[r²SCAN] rutile SnO2 in P4_2/mnm, tetragonal, pair made of a gallium-for-tin substitution and a gallium-for-tin substitution, in its lowest form at each charge (remark: the pair may not be bound; not checked against measurements): transition level above valence band (-1/-2) = 0.61 eV, pressure coefficient of the transition level's height above the valence band (-1/-2) = 3 meV/GPa, pressure coefficient of the transition level's depth below the conduction band (-1/-2) = 50 meV/GPa
[HSE06] OH on Se's site in free-standing monolayer WSe2 (2H) under 2% biaxial compression (remark: such values missed their lab check): transition level above valence band (+1/0) = 1.44 eV, transition level below conduction band (+1/0) = 0.71 eV, transition level relative to the vacuum level (+1/0) = -3.96 eV, transition level above valence band (0/-1) = 1.95 eV, transition level below conduction band (0/-1) = 0.20 eV, transition level relative to the vacuum level (0/-1) = -3.45 eV
[rev-vdW-DF2] hydrogen interstitial embedded in the layer of an unsupported 1T-PtS2 monolayer (remark: the same atoms are lower as another defect; such values missed their lab check): transition level above valence band (+1/0) = -0.04 eV, transition level below conduction band (+1/0) = 1.80 eV, transition level relative to the vacuum level (+1/0) = -6.60 eV, transition level above valence band (0/-1) = 1.33 eV, transition level below conduction band (0/-1) = 0.43 eV, transition level relative to the vacuum level (0/-1) = -5.23 eV
[r2SCAN with HSE06 band edges] ordered In0.5Al0.5P in P-4m2, tetragonal, rhodium-for-aluminum substitution (remark: less sure for a partly filled d or f shell; a charge may not be stable; a lower state may be missing): transition level above valence band (+2/+1) = 0.16 eV, transition level below conduction band (+2/+1) = 2.10 eV
[r²SCAN] bixbyite In2O3 in Ia-3, Mn on In's site, on the In site with 6 O neighbours at a mean 2.18 Å, net spin 3 μB at charge +1 and 4 μB at charge 0, in a metastable form at charge 0 (remark: one charge would lose its carrier to a band; this method missed its lab check): transition level above valence band (+1/0) = 1.81 eV, transition level below conduction band (+1/0) = -0.14 eV
[HSE06] cuprite Cu2O, copper vacancy, net spin 1 μB at charge 0 and 0 μB at charge -1, in a metastable form at charge 0: transition level above valence band (0/-1) = 0.34 eV, transition level below conduction band (0/-1) = 1.69 eV
[DD-RSH-CAM] Si2CN4 in Aea2, orthorhombic, ruthenium-for-carbon substitution (remark: less sure for a partly filled d or f shell): transition level above valence band (+1/0) = 2.62 eV, transition level below conduction band (+1/0) = 4.84 eV, transition level above valence band (0/-1) = 4.15 eV, transition level below conduction band (0/-1) = 3.31 eV
[DD-r2SCAN] 4H-SiC, pair made of antisite carbon on the silicon sublattice and a chlorine-for-carbon substitution, on the hexagonal site of C and the quasi-cubic site of Si, net spin 0 μB at charge +1 and 1 μB at charge 0: transition level above valence band (+1/0) = 2.72 eV, transition level below conduction band (+1/0) = 0.78 eV
[r2SCAN+rVV10] H_int inside the layer in free-standing GaSe monolayer (remark: such values missed their lab check): transition level above valence band (+1/-1) = 1.34 eV, transition level below conduction band (+1/-1) = 1.25 eV, transition level relative to the vacuum level (+1/-1) = -4.74 eV
[DD-r2SCAN] ordered Hf0.5Zr0.5O2 in Pc, monoclinic, silicon-for-hafnium substitution, net spin 1 μB at charge -1 and 0 μB at charge -2: transition level above valence band (-1/-2) = 5.54 eV, transition level below conduction band (-1/-2) = 0.79 eV
[rev-vdW-DF2] free-standing 2H-WS2 monolayer with Zn at the S site (remark: such values missed their lab check): transition level above valence band (+1/0) = 0.28 eV, transition level below conduction band (+1/0) = 1.59 eV, transition level relative to the vacuum level (+1/0) = -5.65 eV, transition level above valence band (0/-1) = 1.44 eV, transition level below conduction band (0/-1) = 0.42 eV, transition level relative to the vacuum level (0/-1) = -4.49 eV
[HSE06] zinc-blende InP, ruthenium-for-indium substitution, in its lowest form at each charge: transition level above valence band (+1/0) = 0.86 eV, pressure coefficient of the transition level's height above the valence band (+1/0) = -8 meV/GPa, pressure coefficient of the transition level's depth below the conduction band (+1/0) = 96 meV/GPa
[HISS] fluorite CaF2, fluorine vacancy, net spin 1 μB at charge 0 and 0 μB at charge -1 (remark: this method missed its lab check): transition level above valence band (0/-1) = 9.57 eV, transition level below conduction band (0/-1) = 1.02 eV
[G₀W₀@r2SCAN + r2SCAN relaxation energies] cubic BAs, gold-for-boron substitution (remark: spin-orbit coupling matters here, and is left out; less sure for a partly filled d or f shell; not converged with the cell's size; not checked against measurements): transition level above valence band (0/-1) = 1.05 eV
[G₀W₀@r2SCAN + r2SCAN relaxation energies] rhombohedral perovskite LaAlO3, niobium-for-lanthanum substitution (remark: less sure for a partly filled d or f shell; r2SCAN misplaces the host's 4f levels; the host's gap may be too narrow; not converged with the cell's size; not checked against measurements): transition level above valence band (+2/+1) = 2.80 eV
[DD-RSH-CAM] ferroelectric LiTaO3 in R3c, Cd on Li's site (remark: not converged with the cell's size; this method missed its lab check): transition level above valence band (+1/0) = 6.23 eV, transition level below conduction band (+1/0) = 0.31 eV
[HSE06] corundum (Al2O3), pair made of a germanium-for-aluminum substitution and a lanthanum-for-aluminum substitution, in its lowest form at each charge (remark: its two charges lie on unlike sites or axes; not checked against measurements): transition level above valence band (+1/-1) = 5.67 eV, pressure coefficient of the transition level's height above the valence band (+1/-1) = 31 meV/GPa, pressure coefficient of the transition level's depth below the conduction band (+1/-1) = 21 meV/GPa
[r2SCAN+rVV10 on r2SCAN geometries] additional W atom in organosilicate glass (SiCOH) with a 25% fraction of CH2 bridging groups, mean over cells' lowest sites (remark: not checked against measurements; the glass is a bond-switching model; inside a band): transition level above valence band (+3/+2) = -0.54 eV
[HSE06] rutile GeO2, ruthenium-for-germanium substitution, net spin 2 μB at charge 0 and 1 μB at charge -1: transition level above valence band (0/-1) = 2.91 eV, transition level below conduction band (0/-1) = 0.87 eV
[DD-RSH-CAM] ordered GeSe0.25S0.75 in P-1, triclinic, carbon-for-germanium substitution, an ordered alloy, on the 2i site with 2 S + 1 Se neighbours at a mean 2.47 Å (remark: a charge may not be stable): transition level above valence band (-1/-2) = 1.32 eV, transition level below conduction band (-1/-2) = 0.25 eV
[DD-RSH-CAM] ordered Ga0.875Al0.125As in F-43m, cubic, barium-for-gallium substitution, an ordered alloy, on the 24g site with 4 As neighbours at a mean 2.46 Å (remark: spin-orbit coupling matters here, and is left out; this method missed its lab check): transition level above valence band (0/-1) = 0.76 eV, transition level below conduction band (0/-1) = 0.95 eV
[DD-r2SCAN] CuAu-I ordered InGaAs2 in P-4m2, S on As's site next to a vacancy of In, an ordered alloy, in its lowest form at each charge (remark: not checked against measurements): transition level above valence band (-1/-2) = 0.49 eV, pressure coefficient of the transition level's height above the valence band (-1/-2) = 6 meV/GPa, pressure coefficient of the transition level's depth below the conduction band (-1/-2) = 93 meV/GPa
[HSE06] alpha-TeO2, gadolinium-for-tellurium substitution (remark: the host's gap may be too narrow; not checked against measurements; 4f levels left out): transition level above valence band (+2/+1) = 0.87 eV, transition level below conduction band (+2/+1) = 3.32 eV, transition level above valence band (+1/-1) = 0.96 eV, transition level below conduction band (+1/-1) = 3.24 eV
[DD-RSH-CAM] cubic Sc2O3 in Ia-3, Br on O's site (remark: an unsure finite-size correction; the carriers may be the host's own; a charge may not be stable; the host's gap may be too wide; this method missed its lab check): transition level above valence band (+5/+4) = 1.19 eV, transition level below conduction band (+5/+4) = 6.09 eV